* ZnNiMnO₄ (Imma): DFT (PBE) maximum atomic magnetic moment μ_max 2.35 μB, volume magnetization μ_0M 0.16 T, abs(P(E_F)) 97 %, energy of the lowest non-ferromagnetic order relative to the ferromagnetic state -85 meV per magnetic atom [lab value: ZnNiMnO4 (spinel, Fd-3m): saturation moment per atom = 0.124 μB]
* CoRh₂Se₄ (Cm): r2SCAN+rVV10 maximum atomic magnetic moment μ_max 2.09 μB, volume magnetization μ_0M 0.00 T, abs(P(E_F)) 0.0 %, energy of the lowest non-ferromagnetic order relative to the ferromagnetic state -102 meV per magnetic atom
* FeReF₇ (P1): r2SCAN+U maximum atomic magnetic moment μ_max 3.85 μB, volume magnetization μ_0M 0.00 T, energy of the lowest non-ferromagnetic order relative to the ferromagnetic state -108.3 meV per magnetic atom
* TlFe(CO3)2 (R-3c): DFT (r2SCAN) maximum atomic magnetic moment μ_max 3.95 μB, volume magnetization μ_0M 0.00 T, energy of the lowest non-ferromagnetic order relative to the ferromagnetic state -29 meV per magnetic atom
* Eu₂NiCuAs₂ (Imm2): DFT (r2SCAN) maximum atomic magnetic moment μ_max 6.74 μB, volume magnetization μ_0M 1.28 T, abs(P(E_F)) 63 %, energy of the lowest non-ferromagnetic order relative to the ferromagnetic state 12 meV per magnetic atom
* Fe₂TiGa (Fm3̄m): DFT (r2SCAN) maximum atomic magnetic moment μ_max 2.56 μB, volume magnetization μ_0M 0.81 T, abs(P(E_F)) 67 %
* Gd₃CON (P3m1): DFT (r2SCAN) (remark: the magnetic order is undecided) maximum atomic magnetic moment μ_max 6.95 μB, volume magnetization μ_0M 2.57 T, abs(P(E_F)) 100 %, energy of the lowest non-ferromagnetic order relative to the ferromagnetic state 0.0 meV per magnetic atom
* BeMnSiO₄ (I4̄): DFT (PBE) maximum atomic magnetic moment μ_max 4.05 μB, volume magnetization μ_0M 0.00 T, energy of the lowest non-ferromagnetic order relative to the ferromagnetic state -14.2 meV per magnetic atom
* Ni₁₂Al (R3̄): DFT (r2SCAN) maximum atomic magnetic moment μ_max 0.69 μB, volume magnetization μ_0M 0.61 T, abs(P(E_F)) 64 %, energy of the lowest non-ferromagnetic order relative to the ferromagnetic state 57 meV per magnetic atom
* CrOF (P2₁/c): r2SCAN+U maximum atomic magnetic moment μ_max 2.33 μB, volume magnetization μ_0M 0.00 T, energy of the lowest non-ferromagnetic order relative to the ferromagnetic state -20.4 meV per magnetic atom
* KNbF₅ (C2/c): DFT (r2SCAN) (remark: the magnetic order is undecided) maximum atomic magnetic moment μ_max 0.47 μB, volume magnetization μ_0M 0.09 T, energy of the lowest non-ferromagnetic order relative to the ferromagnetic state 0.0 meV per magnetic atom
* Rb₂Mn₄O₃F₉ (R3): r2SCAN+U maximum atomic magnetic moment μ_max 3.29 μB, volume magnetization μ_0M 0.66 T, energy of the lowest non-ferromagnetic order relative to the ferromagnetic state 2 meV per magnetic atom
* ScCr₆Ge₆ (Amm2): DFT (r2SCAN) maximum atomic magnetic moment μ_max 2.66 μB, volume magnetization μ_0M 0.00 T, abs(P(E_F)) 0.0 %, energy of the lowest non-ferromagnetic order relative to the ferromagnetic state -205 meV per magnetic atom
* MgMn₂Cl₆ (C2/m): r2SCAN+rVV10 maximum atomic magnetic moment μ_max 4.44 μB, volume magnetization μ_0M 0.00 T, energy of the lowest non-ferromagnetic order relative to the ferromagnetic state -4 meV per magnetic atom
* ZnMn₂O₄ (I4₁/a): r2SCAN+U maximum atomic magnetic moment μ_max 3.33 μB, volume magnetization μ_0M 0.00 T, energy of the lowest non-ferromagnetic order relative to the ferromagnetic state -16.2 meV per magnetic atom
* Cr₄Si₃F₂₄ (R3̄): r2SCAN+U maximum atomic magnetic moment μ_max 2.39 μB, volume magnetization μ_0M 0.20 T, energy of the lowest non-ferromagnetic order relative to the ferromagnetic state -2 meV per magnetic atom